DFT-r2SCAN run on TaMoS2Te2, sheet finished: density of states within about 0.4 eV of the Fermi level = 0.581 states/eV per atom
DFT-r2SCAN run on Cd8PS5Te2 (P-42m, #111), dopants on mutually distant sites finished: interaction energy of the pair (negative for attraction) = 0.086 eV
HSE12 run on AlScY2O6(010) surface (P21/c, #14), t_film = 11.1 Å finished: electron affinity = 1.92 eV
optPBE-vdW run on IrCrHf2 (P4/mmm, #123) finished: net magnetic moment = 0.22 μB per atom